First-principles data

compound & space group & functional & ΔE$_{f}$ [eV/atom] \\
\hline
K$_{3}$NaBe$_{2}$H$_{8}$ & P$\bar{3}$m1 & r²SCAN & -0.35 \\
Ho3Os & Pnma & r²SCAN & -0.32 \\
TbCoSi & Pnma & r²SCAN & -0.67 \\
K$_{4}$Sr(CN$_{2}$)$_{3}$ & Im$\bar{3}$m & r²SCAN & -0.70 \\
GaCrSnO$_{6}$ & P4$_{2}$nm & r2SCAN+U & -1.83 \\
CaCr(PO$_{4}$)$_{2}$ & P$\bar{3}$ & r2SCAN+U & -2.58 \\
Ba$_{2}$FeNbO$_{6}$ (barium iron niobate) & P6$_{3}$/mmc & r2SCAN+U & -2.90 \\
Pd3Au4Al4 & Immm & r²SCAN & -0.53 \\